Computed values

Q: What does DFT-HSE06 give for polar orthorhombic (Pca21) Hf0.5Zr0.5O2 with Ca on 3.12% of the cation sites, compensating vacancies on 1.56% of the O sites and uncompensated vacancies on 3.12% of the O sites (stress-free, one quasi-random Zr16Hf15CaO61 cell) (remark: not checked against measurements)?
A: The theoretical band-gap energy (counting any defect levels) is 1.84 eV.

Task: estimate the DD-PBE0 on r2SCAN+rVV10 geometries result for perovskite-phase SrTiO3 with Ba occupying 3 of the Sr sites in 4 formula units (lowest arrangement found, (111) film clamped to the lattice of SrRuO3, space group Pm) (remark: not checked against measurements; for one orientation of the dopants).
Answer: theoretical band-gap energy 3.54 eV

Q: What does HSE06 on r2SCAN+rVV10 geometries give for wurtzite GaN with substitutional Be on 18.8% of cations, charge-compensated by N vacancies on 6.25% of the N sublattice (stress-free, one quasi-random Ga39Be9N45 cell, lowest unconstrained path found for polarization reversal in 48 formula units)?
A: The theoretical band-gap energy (at the transition state) is 2.39 eV.

Task: estimate the DFT-HSE06 result for polar orthorhombic Hf0.5Zr0.5O2 whose cation sites are 6.25% Al and 3.12% Si, with 1.56% of the O sites vacant to compensate (stress-free, one quasi-random Zr15Hf14Al2SiO63 cell) (remark: not checked against measurements; the polar phase is strongly distorted).
Answer: theoretical band-gap energy (counting any defect levels) 5.27 eV

Task: estimate the HSE06 on r2SCAN+rVV10 geometries result for ferroelectric Pca21-phase HfO2 with uncompensated V_O (4.69% of O sites) (stress-free, Hf32O61 cell) (remark: not checked against measurements).
Answer: theoretical band-gap energy (counting any defect levels) 1.79 eV

Q: What does HSE06 on r2SCAN+rVV10 geometries give for the head-to-tail 90° domain wall on (011) in polar orthorhombic (Pca21) ZrO2 (a twin that exchanges b and c, by the operation (a,c,b)) (remark: not checked against measurements)?
A: The theoretical band-gap energy (of a single domain, on the supercell's k-mesh) is 5.53 eV, the theoretical band-gap energy (with the walls, on the supercell's k-mesh) is 5.46 eV, the ΔE_VBM relative to a single domain is 0.06 eV, the conduction band edge energy referenced to the single-domain conduction band edge is -0.01 eV and the size of the potential step across the wall is 0.21 eV.

Q: What does optB86b-vdW give for an AbA-BaB-stacked bilayer of Janus H-MoSTe (Te-Mo-S, bottom to top) on WSe2 (sites lettered from the bottom, anions in capitals, strained to a common lattice) (remark: not checked against measurements)?
A: The theoretical band-gap energy is 0.92 eV.

Q: What does HSE06 on r2SCAN+rVV10 geometries give for a (101) superlattice of rutile TiO2 and SiO2 (1 and 1 cation planes in turn, stress-free, space group P21) (remark: not checked against measurements)?
A: The theoretical band-gap energy is 3.29 eV.